Within PBE+D3(BJ), Al₂PAs (P3m1, #156) is found to have a calculated band gap of 1.35 eV.